Simulation summary

Compound; Space group; System; Functional; Remark; Result
Al self-diffusion along the coincidence interface of Al(111) with Ti-terminated TiN(111); -; 13:12 supercell match, relative rotation 16.1°, with the strain (-1.7% and -1.7%) applied to TiN; RPBE; "the same calculation in r2SCAN missed its lab check; an idealized interface"; "V_Al formation energy 0.52 eV; formation energy of the Al self-interstitial atom (SIA) 1.58 eV"
the gas-phase dissociative electron attachment e⁻ + Hf(OMe)4(NHMe2) → Hf(OMe)3(NHMe2)⁻ + OCH3; -; -; PBE0-D3(BJ)//ωB97X-D3(BJ); not checked against measurements; thermochemical threshold at 0 K 5.00 eV
molybdenum disilicide; I4/mmm; freestanding (110) thin film (t = 0.68 nm), thickness: 3 atomic layers, adsorbate: N (ordered, top side only), coverage: 5.6 atoms/nm²; PBEsol on rescaled r2SCAN geometries; -; Fermi-level DOS normalized per conductor atom 0.352 states/(eV atom)
MeCHO adsorbed on Ru(0001), with a full layer of H in fcc hollows; -; coverage 0.99 per nm², reacted: C2H5O (with H from the surface, on Ru); rev-vdW-DF2; "not checked against measurements; other products may be lower"; adsorption energy with surface reaction, referenced to the gas-phase molecule (exothermic negative) -0.91 eV